According to DFT (r2SCAN), the (010) face of orthorhombic CuCdVO4 (copper cadmium vanadium oxide) (space group Cmcm, No. 63) has an ionization potential (IP) of 5.71 eV.

At the DFT (r2SCAN) level, the (001) face of orthorhombic Ag2Se (silver selenide) (space group Pnma, No. 62) shows an ionization potential (IP) of 5.90 eV.

At the DFT (r2SCAN) level, the (010) surface of CdZn4O5 (space group Cmc21) shows an ionization potential (IP) of 5.79 eV.

According to DFT (r2SCAN), the (10-10) face of hexagonal Mg2ZnBN3 (space group P6_3/mmc, No. 194) has an ionization potential (IP) of 3.68 eV.

According to r²SCAN+rVV10, the (001) face of monoclinic MnSbS3 (space group C2/m, No. 12) has an ionization potential (IP) of 6.03 eV.

According to DFT (r2SCAN), the (100) face of tetragonal MgCdBr4 (magnesium cadmium bromide) (space group I-4, No. 82) has an ionization potential (IP) of 7.51 eV.

According to DFT (r2SCAN), the (100) surface of CaBi2Ta2O9 (space group Cmc21) has an ionization potential (IP) of 7.58 eV.

According to r²SCAN+rVV10, the (100) face of tetragonal Na2HgSiTe4 (space group I-4, No. 82) has an ionization potential (IP) of 5.37 eV.

According to DFT (r2SCAN), the (11-20) face of rhombohedral Mg2TeSe (space group R3m, No. 160) has an ionization potential (IP) of 5.97 eV.

According to r²SCAN+rVV10, the (0001) face of rhombohedral TlBiSe2 (thallium bismuth selenide) (space group R-3m, No. 166) has an ionization potential (IP) of 4.32 eV.

According to DFT (r2SCAN), the (011) face of orthorhombic Y3WO7 (yttrium tungsten oxide) (space group C222_1, No. 20) has an ionization potential (IP) of 3.08 eV.

According to DFT (r2SCAN), the (100) surface of MgP2 (space group Pna21) has an ionization potential (IP) of 4.63 eV.

According to r²SCAN+rVV10, the (010) face of orthorhombic K2MgTe2 (potassium magnesium telluride) (space group Ibam, No. 72) has an ionization potential (IP) of 4.24 eV.

At the DFT (r2SCAN) level, the (131) surface of SrBiO2(NO3) (space group Cmcm) shows an ionization potential (IP) of 5.81 eV.

At the DFT (r2SCAN) level, the (100) face of triclinic SrMo2O5(SeO3)2 (space group P-1, No. 2) shows an ionization potential (IP) of 7.68 eV.

At the DFT (r2SCAN) level, the (100) face of tetragonal CaCu2O2 (calcium copper oxide) (space group I4_1/amd, No. 141) shows an ionization potential (IP) of 3.97 eV.

At the DFT (r2SCAN) level, the (021) face of monoclinic SrAuO2 (strontium gold oxide) (space group C2/m, No. 12) shows an ionization potential (IP) of 5.32 eV.

According to r²SCAN+rVV10, the (0001) surface of As2Te2S (space group R-3m) has an ionization potential (IP) of 5.02 eV.

According to DFT (r2SCAN), the (001) surface of Na2ZnV2O7 (space group P-421m) has an ionization potential (IP) of 5.78 eV.

According to r²SCAN+rVV10, the (011) face of orthorhombic SrAl2Te2Se2 (space group Cccm, No. 66) has an ionization potential (IP) of 6.03 eV.

At the r²SCAN+rVV10 level, the (010) face of monoclinic Hg3TeSe2 (space group Cc, No. 9) shows an ionization potential (IP) of 5.30 eV.

At the DFT (r2SCAN) level, the (10-10) surface of WN2 (space group P6422) shows an ionization potential (IP) of 6.33 eV.

According to DFT (r2SCAN), the (021) surface of alpha-PbO2-type GeO2 (space group Pbcn) has an ionization potential (IP) of 8.43 eV.

At the r²SCAN+U level, the (201) face of orthorhombic Ni2GaO2(BO3) (space group Pbam, No. 55) shows an ionization potential (IP) of 5.66 eV.